Compound, Symmetry, Theory, Calculated direct band gap [eV]
F4 Na1 Tl1, "I4_1/amd, tetragonal", HSE06, 4.08
H2 Pt1 Sr2, "P-3m1, trigonal", r²SCAN, 1.19